DFT results

DFT-r2SCAN run on amorphous InGaZnO4, Ga atom (bonded to 4 O; 3.45 Å from the defect) at an O vacancy (charge +2; the missing O was bonded to 3 In and 1 Ga; nearest metals Ga at 2.2 Å, In at 2.2 Å, In at 2.3 Å, In at 2.6 Å and Ga at 3.4 Å) (remark: such values missed their lab check; a learned potential made the glass) finished: ⁷¹Ga NMR quadrupolar coupling parameter C_Q = 14.9 MHz, asymmetry parameter of the nuclear quadrupole interaction = 0.24
LAK on r2SCAN geometries run on amorphous In-Ga oxide (In:Ga = 2:1), Ga atom (bonded to 4 O at 1.80 to 1.89 Å) (the lower in coupling of 2 such), defect-free, quenched sample 1 (remark: such values missed their lab check; a learned potential made the glass; the sign means little, as η is near 1) finished: ⁷¹Ga NMR quadrupolar coupling parameter C_Q = 18.1 MHz
HSE06 on r2SCAN geometries run on amorphous In-Ga oxide (In:Ga = 1:1), Ga atom (bonded to 4 O; 3.78 Å from the defect) at an O vacancy holding one H (charge +1; as H on metal; the missing O was bonded to 3 In; nearest metals In at 2.0 Å, In at 2.2 Å, In at 2.5 Å, Ga at 3.4 Å and In at 3.4 Å) (remark: such values missed their lab check; a learned potential made the glass) finished: ⁷¹Ga NMR quadrupolar coupling parameter C_Q = 34.7 MHz
LAK on r2SCAN geometries run on amorphous Ga2O3, Ga atom (bonded to 4 O; to 5 O without the defect; 2.38 Å from the defect) at an O vacancy holding two H (charge +2; as one H on metal and a hydroxyl; the missing O was bonded to 3 Ga; nearest metals Ga at 1.8 Å, Ga at 1.9 Å, Ga at 2.4 Å, Ga at 3.1 Å and Ga at 3.5 Å) (remark: such values missed their lab check; a learned potential made the glass) finished: ⁷¹Ga NMR quadrupolar coupling parameter C_Q = 54.1 MHz
HSE06 on r2SCAN geometries run on amorphous indium gallium zinc oxide with an atomic ratio of In:Ga:Zn = 1:3:2, Ga atom (bonded to 5 O at 1.85 to 2.04 Å), pristine structure from quench run 3 (remark: such values missed their lab check; a learned potential made the glass) finished: ⁷¹Ga NMR quadrupolar coupling parameter C_Q = -22.5 MHz
DFT-r2SCAN run on amorphous indium gallium zinc oxide with an atomic ratio of In:Ga:Zn = 4:2:3, Ga atom (bonded to 4 O; 2.52 Å from the defect) at interstitial H (charge -1; as H on metal; nearest metals Zn at 1.7 Å, In at 2.0 Å, Ga at 2.5 Å, Zn at 3.0 Å and In at 3.1 Å) (remark: such values missed their lab check; a learned potential made the glass; usually not the lowest form at this charge; includes a lasting rearrangement of the glass) finished: ⁷¹Ga NMR quadrupolar coupling parameter C_Q = -8.2 MHz, asymmetry parameter of the nuclear quadrupole interaction = 0.80
HSE06 on r2SCAN geometries run on amorphous indium gallium zinc oxide with an atomic ratio of In:Ga:Zn = 2:1:1, Ga atom (bonded to 4 O at 1.81 to 1.92 Å) (the higher in coupling of 2 such), pristine structure from quench run 5 (remark: such values missed their lab check; a learned potential made the glass) finished: ⁷¹Ga NMR quadrupolar coupling parameter C_Q = 15.2 MHz
r2SCAN with semicore states run on amorphous indium gallium zinc oxide with an atomic ratio of In:Ga:Zn = 1:4:1, Ga atom (bonded to 5 O at 1.87 to 2.02 Å), pristine structure from quench run 1 (remark: such values missed their lab check; a learned potential made the glass) finished: ⁷¹Ga NMR quadrupolar coupling parameter C_Q = 16.0 MHz
DFT-r2SCAN run on amorphous indium gallium zinc oxide with an atomic ratio of In:Ga:Zn = 3:1:2, Ga atom (bonded to 6 O at 1.97 to 2.04 Å), pristine structure from quench run 3 (remark: such values missed their lab check; a learned potential made the glass) finished: ⁷¹Ga NMR quadrupolar coupling parameter C_Q = -6.5 MHz, asymmetry parameter of the nuclear quadrupole interaction = 0.50